According to ωB97M-V/SMD//B3LYP-D4 with 12 explicit outer waters, [Zn(NO3)(OH)(H2O)3] dissolved in water (square pyramidal, singlet, ligand bound by 1 O; ligand, in any protonation state: nitrate) has a total IAO charge on the outer water molecules of 0.12 e.
At the ωB97M-V/SMD//B3LYP-D4 with 12 explicit outer waters level, [NbF4(OH)(H2O)] dissolved in water (octahedral, singlet) (remark: a species often fell apart among outer waters) shows a total IAO charge on the outer water molecules of 0.29 e.
At the ωB97M-V/SMD//B3LYP-D4 with 12 explicit outer waters level, [Ge(H2SiO4)(OH)4]2- (solvent: water) (trigonal bipyramidal, singlet, ligand bound by 1 O, protonated at O ×2; ligand, in any protonation state: silicate) shows a total IAO charge on the outer water molecules of -0.47 e.
According to ωB97M-V/SMD//B3LYP-D4 with 12 explicit outer waters, aqueous [VCl2(H2O)4]⁺ (octahedral, triplet) has a total IAO charge on the outer water molecules of 0.58 e.
According to ωB97M-V/SMD//B3LYP-D4 with 12 explicit outer waters, the aqueous [Zr(HPO4)(OH)3(H2O)2]⁻ ion (octahedral, singlet, ligand bound by 1 phosphoryl O, protonated at phosphoryl O; ligand, in any protonation state: phosphate) has a total IAO charge on the outer water molecules of -0.08 e.
At the ωB97M-V/SMD//B3LYP-D4 with 12 explicit outer waters level, [Co(C2O4)(H2O)4] dissolved in water (octahedral, quartet, ligand bound by 2 carboxyl O; ligand, in any protonation state: oxalate) shows a total IAO charge on the outer water molecules of 0.14 e.
According to ωB97M-V/SMD//B3LYP-D4 with 12 explicit outer waters, aqueous [Fe(C4H5O6)(H2O)4]²⁺ (octahedral, sextet, ligand bound by 1 alcohol OH and 1 carboxyl O, protonated at alcohol O, carboxyl O and coordinated alcohol O; ligand, in any protonation state: L-tartrate) has a total IAO charge on the outer water molecules of 0.76 e.
At the ωB97M-V/SMD//B3LYP-D4 with 12 explicit outer waters level, aqueous [SbOF(OH)4]²⁻ (octahedral, singlet) shows a total IAO charge on the outer water molecules of -0.64 e.
At the ωB97M-V/SMD//B3LYP-D4 with 12 explicit outer waters level, [Pb(NH3)3(H2O)2]²⁺(aq) (roughly square pyramidal, singlet) shows a total IAO charge on the outer water molecules of 0.20 e.
According to ωB97M-V/SMD//B3LYP-D4 with 12 explicit outer waters, aqueous [Cu(C3H4N2)(H2O)4]²⁺ (square pyramidal, doublet, ligand bound by 1 ring N, protonated at ring N; ligand, in any protonation state: imidazole) has a total IAO charge on the outer water molecules of 0.58 e.
According to ωB97M-V/SMD//B3LYP-D4 with 12 explicit outer waters, [In(C6H5O)(H2O)5]²⁺(aq) (octahedral, singlet, ligand bound by 1 phenolic O; ligand, in any protonation state: phenolate) has a total IAO charge on the outer water molecules of 0.69 e.
At the ωB97M-V/SMD//B3LYP-D4 with 12 explicit outer waters level, aqueous [GeF4]²⁻ (seesaw, singlet) shows a total IAO charge on the outer water molecules of -0.50 e.
At the ωB97M-V/SMD//B3LYP-D4 with 12 explicit outer waters level, [Y(C2O4)(H2O)7]+ (solvent: water) (tricapped trigonal prismatic, singlet, ligand bound by 2 carboxyl O; ligand, in any protonation state: oxalate) shows a total IAO charge on the outer water molecules of 0.39 e.
According to ωB97M-V/SMD//B3LYP-D4 with 12 explicit outer waters, aqueous [WO2(C3H3O4)2(H2O)] (octahedral, singlet, ligand bound by 3 carboxyl O, protonated at carboxyl O ×2; ligand, in any protonation state: malonate) (remark: a species often fell apart among outer waters) has a total IAO charge on the outer water molecules of 0.14 e.
According to ωB97M-V/SMD//B3LYP-D4 with 12 explicit outer waters, [Pd(NH2OH)(H2O)3]²⁺(aq) (square planar, singlet, ligand bound by 1 amine N, protonated at O on N; ligand, in any protonation state: hydroxylamine) (remark: a structure keeps a stray imaginary mode) has a total IAO charge on the outer water molecules of 0.63 e.
At the ωB97M-V/SMD//B3LYP-D4 with 12 explicit outer waters level, [Au(C2H3O2)(H2O)3]²⁺(aq) (square planar, singlet, ligand bound by 1 carboxyl O; ligand, in any protonation state: acetate) shows a total IAO charge on the outer water molecules of 0.71 e.
At the ωB97M-V/SMD//B3LYP-D4 with 12 explicit outer waters level, aqueous [Ru(C2O4)2(H2O)2]⁻ (octahedral, doublet, ligand bound by 4 carboxyl O; ligand, in any protonation state: oxalate) shows a total IAO charge on the outer water molecules of 0.00 e.
According to ωB97M-V/SMD//B3LYP-D4 with 12 explicit outer waters, [Ta(C4H4O6)(OH)3(H2O)] dissolved in water (octahedral, singlet, ligand bound by 1 alcohol O and 1 carboxyl O, protonated at alcohol O and carboxyl O; ligand, in any protonation state: L-tartrate) has a total IAO charge on the outer water molecules of 0.13 e.
According to ωB97M-V/SMD//B3LYP-D4 with 12 explicit outer waters, the aqueous [Mn(C6H5O7)(H2O)4]⁻ ion (octahedral, sextet, ligand bound by 2 carboxyl O, protonated at alcohol O; ligand, in any protonation state: citrate) has a total IAO charge on the outer water molecules of -0.16 e.
At the ωB97M-V/SMD//B3LYP-D4 with 12 explicit outer waters level, [Sr(OH)2(H2O)5] dissolved in water (pentagonal bipyramidal, singlet) shows a total IAO charge on the outer water molecules of -0.09 e.
At the ωB97M-V/SMD//B3LYP-D4 with 12 explicit outer waters level, aqueous [Al(C4H4O4)(H2O)5]⁺ (octahedral, singlet, ligand bound by 1 carboxyl O; ligand, in any protonation state: succinate) shows a total IAO charge on the outer water molecules of 0.38 e.
At the ωB97M-V/SMD//B3LYP-D4 with 12 explicit outer waters level, [WF7(OH)]2- (solvent: water) (dodecahedral, singlet) shows a total IAO charge on the outer water molecules of -0.27 e.
At the ωB97M-V/SMD//B3LYP-D4 with 12 explicit outer waters level, [Ru(C2H4N4)(OH)(H2O)4]²⁺(aq) (octahedral, doublet, ligand bound by 1 ring N, protonated at ring N; ligand, in any protonation state: 3-amino-1,2,4-triazole) shows a total IAO charge on the outer water molecules of 0.56 e.